Computed values

At the DFT-r2SCAN level, the (010) surface plane of LuLa3O6 (Cm) (t_film = 3.8 Å) shows a theoretical E_g^dir of 3.345 eV.
According to WC, a neutral Li interstitial in Cd5S2SeTe2 (Cm) (30-atom cell) (remark: doubtful) has a total spin magnetic moment of the cell of 0.428 μB and a maximum atom-resolved spin moment of 0.041 μB.
According to PBE0@PBE, the (010) surface plane of aluminum selenide (Cc) (t_film = 6.7 Å) has a theoretical band gap of 3.7 eV. In the lab, bulk Al2Se3 (α, monoclinic, Cc) shows a band gap of 3.1 eV.
According to SCAN, H substituting for O (next to 1 Ge and 2 Sn) in SnGeO4 (P2/c) (1 in 16) has a theoretical widest band gap in the vicinity of the Fermi level of 2.498 eV and a theoretical E_LUMO − E_HOMO of 0.000 eV.
At the DFT-PBEsol level, the (100) surface plane of PdCo3 (Imm2) (t_film = 6.4 Å) shows a work function Φ of 4.6 eV.
According to DFT (LDA), a free-standing 2D crystal of PtSnSe4 (C2/m) (1 monolayer) has an ionization energy of 5.6 eV.
At the DFT-PBEsol level, a (001)-oriented film of scandium antimonide (roughly 12 angstroms thick) shows a work function Φ of 4.4 eV.
At the DFT-HSE06 level, the (11-20) surface plane of copper indium telluride (P3m1) (t_film = 4.4 Å) shows an ionization energy of 5.5 eV.
According to DFT-r2SCAN, the neutral C vacancy (V_C) (site 3 of 3) in MoZr4C5 (R-3m) (30-atom supercell) has a near-Fermi-level density of states (DOS, window half-width ≈ 0.4 eV) of 0.221 states/eV per atom.
According to DFT-PBE, the (110) surface of Zr2CN (P4/mmm) (11.6 Å film) has a surface energy per unit area of 1.4 J/m².
According to DFT-r2SCAN, the neutral Al vacancy (V_Al) (site 1 of 3) in Al3Ga3PSb5 (P3m1) (36-atom simulation cell, with respect to the elemental phases) (remark: doubtful: it includes the strain energy of another functional's geometry) has a formation enthalpy of 2.4 eV.
According to DFT-PBE, neutral interstitial B (B_i) in SnInAg9Sb (P4mm) (24-atom simulation cell, with respect to the elemental phases) (remark: doubtful) has a formation enthalpy of 2.3 eV.